First-principles data

wurtzite zinc(II) oxide (No. 186), S(O)-Va(O) complex, spin state with total moment 1 μB for defect charge +1 and 0 μB for defect charge 0 / HSE (remark: one charge is never the lowest (negative U)) / total mass-weighted distortion ΔQ (+1/0) 5.17 amu^½ Å / peak atomic displacement for the +1/0 charge-state pair 0.35 angstrom
amorphous In-Ga-Zn-O (In:Ga:Zn = 2:1:3), In atom (bonded to 4 O at 2.04 to 2.10 Å), pristine structure from quench run 3 / r²SCAN (remark: such values missed their lab check, which had only other elements; a learned potential made the glass) / ¹¹⁵In C_Q -153 MHz / EFG tensor asymmetry 0.75
Ag3Sn (No. 59), D0a, b < c < a, (010)[100] shear, other stress components relaxed / r²SCAN / minimum eigenvalue of the acoustic tensor at 10.5% shear strain 5.6 GPa
reaction Ni(CH2CHCH2)(Cp)* → Ni(cyclo[CCHCHCHCH])(CH2CHCH2)* + H* on Ni-terminated δ-Ni2Si(100) (axes b < a < c) precovered with 7.6 H per nm², 1.05 nm² of surface per periodic cell / RPBE//rev-vdW-DF2 (remark: the layer rearranges into a higher form than its reference, and a lower one may exist; an adsorbate's ring lies on the surface, and has nearly left its metal; DFT didn't follow the whole path; the reactant is unbound in this method, so this means little) / transition-state energy relative to the adsorbed reactant 1.29 eV
amorphous In-Ga-O with In:Ga = 1:2, O atom (neighbours Ga at 1.87 Å (which has 4 O), Ga at 1.91 Å (4 O), Ga at 1.93 Å (4 O)), quenched, defect-free, sample ID 2, 1 eV broadening applied, energy calibrant: measured ZnO peak / LAK with a full core hole on r2SCAN geometries (remark: not checked against measurements; a learned potential made the glass) / O K-edge XANES peak height (absolute cross section, peak 1 of 2) 1.37 Mb / O K-edge XAS intensity at the top of peak 2 of 2 (as a cross section) 0.86 Mb
Y at an Zr site in a-Ni50Zr50, sample mean, one value per site / r²SCAN (remark: a learned potential made the glass) / electrons lost by Y according to Bader charge analysis 1.37 e / volume enclosed by the zero-flux surfaces around Y 15.2 Å³ / magnetic moment of Y 0 μB / distance between Y and the closest atom 2.66 angstrom
transition state for the gas-phase ligand-exchange reaction SiBr4 + GeH4 → SiHBr3 + GeH3Br, singlet-state reaction / ωB97X-D3(BJ) / imaginary frequency ν‡ (absolute value) 237 1/cm / length of the additional Si-Ge bond between the two reactants 3.12 angstrom / Mayer bond order for the additional inter-reactant Si-Ge bond 0.12 / Hirshfeld group charge Q of the atoms originating from the first reactant -0.12 e
single Y impurity in porous organosilicate glass (SiCOH) with methyl groups numbering two-thirds of the Si atoms, charge state +2, EF at midgap, averaged over the lowest-energy site of each cell / r²SCAN (remark: not checked against measurements; the glass is a bond-switching model) / solution energy relative to bulk Y 1.10 eV / E_sol (ref. free Y atom) -3.01 eV